DFT results

CrMoN2 (Cm), +2.4% isotropic strain within the (100) plane
functional: SCAN
remark: doubtful: the cells may differ in a second way, such as a distortion that only some of them made, so their differences needn't come from the stated change
density of states within about 0.4 eV of the Fermi energy: 0.508 states/eV per atom

W2Mo2Se3Te5 (Pm)
functional: LDA
density of states within about 0.4 eV of the Fermi energy: 0.309 states/eV per atom

MgNiCo4O8 (F-43m)
functional: PBEsol
remark: doubtful
density of states within about 0.4 eV of the Fermi energy: 0.458 states/eV per atom
spin polarisation near the Fermi level: -59.68 %

GeZnO2 (P3m1), pressure: 10 GPa
functional: PBEsol
remark: doubtful
density of states within about 0.4 eV of the Fermi energy: 0.181 states/eV per atom